According to r2SCAN shifted to the HSE06 gap + SOC, YbSnI4 (P2/m) has a calculated absorption onset energy minus bandgap of 0.01 eV, an E_onset (direct absorption, α = 10/μm) of 2.21 eV, a direct optical absorption coefficient α at λ = 589 nm of 3.3 per μm and a photovoltaic efficiency limit of a 0.5 μm film from direct optical transitions of 21.6 %.

At the r2SCAN+rVV10 shifted to the HSE06 gap level, Cs2Na2TiTe4 (C222) shows a calculated absorption onset energy minus bandgap of 0.22 eV, an E_onset (direct absorption, α = 10/μm) of 2.66 eV, a direct optical absorption coefficient α at λ = 589 nm of 0.00 per μm and a photovoltaic efficiency limit of a 0.5 μm film from direct optical transitions of 16.1 %.

At the r2SCAN+U shifted to the HSE06 gap level, Ni₂Mn₃Sb(PO₄)₆ (P1) shows a calculated absorption onset energy minus bandgap of 0.20 eV, an E_onset (direct absorption, α = 10/μm) of 3.23 eV, a direct optical absorption coefficient α at λ = 589 nm of 0.00 per μm and a photovoltaic efficiency limit of a 0.5 μm film from direct optical transitions of 6.0 %.

According to r2SCAN shifted to the HSE06 gap, Eu₂ThH₈ (Immm) has a calculated absorption onset energy minus bandgap of 0.32 eV, an E_onset (direct absorption, α = 10/μm) of 1.41 eV, a direct optical absorption coefficient α at λ = 589 nm of 18 per μm and a photovoltaic efficiency limit of a 0.5 μm film from direct optical transitions of 22.0 %.

At the r2SCAN+rVV10 shifted to the HSE06 gap level, PtSeS (P3m1) shows a calculated absorption onset energy minus bandgap of 0.62 eV, an E_onset (direct absorption, α = 10/μm) of 1.66 eV, a direct optical absorption coefficient α at λ = 589 nm of 56 per μm and a photovoltaic efficiency limit of a 0.5 μm film from direct optical transitions of 10.4 %.

At the r2SCAN+rVV10 shifted to the HSE06 gap level, Tl₃US₄ (Cmmm) shows a calculated absorption onset energy minus bandgap of 0.12 eV, an E_onset (direct absorption, α = 10/μm) of 2.47 eV, a direct optical absorption coefficient α at λ = 589 nm of 4.5 per μm and a photovoltaic efficiency limit of a 0.5 μm film from direct optical transitions of 25.6 %.

At the r2SCAN+rVV10 shifted to the HSE06 gap level, LiTlOsBr₆ (P-31c) shows a calculated absorption onset energy minus bandgap of 0.03 eV, an E_onset (direct absorption, α = 10/μm) of 1.52 eV, a direct optical absorption coefficient α at λ = 589 nm of 3.7 per μm and a photovoltaic efficiency limit of a 0.5 μm film from direct optical transitions of 26.3 %.

At the r2SCAN+U shifted to the HSE06 gap level, Cr2SnGeO8 (C2/m) shows a calculated absorption onset energy minus bandgap of 0.01 eV, an E_onset (direct absorption, α = 10/μm) of 1.78 eV and a photovoltaic efficiency limit of a 0.5 μm film from direct optical transitions of 27.8 %.

According to r2SCAN+rVV10 shifted to the HSE06 gap, BaSrMgP₂ (Cmc2₁) has a calculated absorption onset energy minus bandgap of 0.27 eV, an E_onset (direct absorption, α = 10/μm) of 2.58 eV, a direct optical absorption coefficient α at λ = 589 nm of 1.2 per μm and a photovoltaic efficiency limit of a 0.5 μm film from direct optical transitions of 17.4 %.

At the r2SCAN+U+rVV10 shifted to the HSE06 gap level, KVAsI6 (P312) shows a calculated absorption onset energy minus bandgap of 0.10 eV, an E_onset (direct absorption, α = 10/μm) of 2.80 eV, a direct optical absorption coefficient α at λ = 589 nm of 0.00 per μm and a photovoltaic efficiency limit of a 0.5 μm film from direct optical transitions of 9.7 %.

At the r2SCAN shifted to the HSE06 gap + SOC level, SrCaCdBiAs (Cmc2₁) shows a calculated absorption onset energy minus bandgap of 0.39 eV, an E_onset (direct absorption, α = 10/μm) of 1.90 eV, a direct optical absorption coefficient α at λ = 589 nm of 14 per μm and a photovoltaic efficiency limit of a 0.5 μm film from direct optical transitions of 10.1 %.

At the r2SCAN shifted to the HSE06 gap level, Ho4TiO4Se4 (C2/m) (remark: 4f levels left out) shows a calculated absorption onset energy minus bandgap of 0.12 eV, an E_onset (direct absorption, α = 10/μm) of 1.47 eV, a direct optical absorption coefficient α at λ = 589 nm of 5.7 per μm and a photovoltaic efficiency limit of a 0.5 μm film from direct optical transitions of 28.4 %.